{"compound": "polar orthorhombic (Pca21) Hf0.5Zr0.5O2 with Al on 6.25% of the cation sites, Gd on 6.25% of the cation sites and compensating vacancies on 3.12% of the O sites", "system": "stress-free, one quasi-random Hf14Zr14Al2Gd2O62 cell, uniform polarization reversal through the tetragonal structure", "method": "r2SCAN+rVV10", "remark": "not checked against measurements; the tetragonal structure is distorted; the reversed state isn't stable", "E_b to reach the tetragonal phase [meV per formula unit]": 8.4}